One H2 molecule in non-crystalline HfO$_2$ (at one cell's bottleneck, in a ring of 4 Hf and 4 O atoms, centred 1.8 Å from the nearest atom of the undisturbed glass, closest contact H to O 1.74 Å, at the transition state) was studied in r2SCAN+rVV10 (remark: a learned potential made the glass; for the intact gas, which may also react with the glass), where its ω$_{harm}$ of the guest (highest mode, fixed host) equals 3840 1/cm, its 2nd largest harmonic wavenumber of the guest species with the host immobilized equals 1470 1/cm, its 3rd highest harmonic frequency of the guest (host atoms fixed) equals 960 1/cm, its 4th highest harmonic normal-mode frequency of the gas species with the glass network fixed equals 860 1/cm and its 5th highest harmonic normal-mode frequency of the gas species with the glass network fixed equals 620 1/cm.
Within rev-vdW-DF2, CH$_2$CN(CH$_2$)CH$_2$* dissociation to CH$_2$CNCH$_2$* + CH$_2$* on NiSi$_2$(111)-Si (remark: this method missed its lab check) is found to have a transition-state energy relative to the adsorbed reactant of 1.65 eV.
Within PBEsol, O at the coincidence interface of Mo(110) with TiN(001) (one solute atom per 0.84 nm², matched at 12:10 surface cells, rotated by 26.2°, TiN strained by -1.9% and -4.1%) (remark: the same calculation in r2SCAN missed its lab check; an idealized interface, with no sites tried inside the TiN; the fracture surfaces are metastable) is found to have a Rice-Wang strengthening energy per solute atom (positive = strengthening, negative = embrittling), solute remaining on the Mo surface of -1.72 eV.
Within ωB97M-V on a saddle from the learned potential OrbMol-v2, the gas-phase ligand-exchange reaction Ga(CH$_3$)$_3$ + Zn(C$_2$H$_5$)$_2$ → Ga(C$_2$H$_5$)(CH$_3$)$_2$ + Zn(C$_2$H$_5$)(CH$_3$) (remark: not checked against measurements; DFT didn't confirm this saddle) is found to have an electronic energy of the singlet transition state relative to the separated reactants of -23.7 kJ mol⁻¹.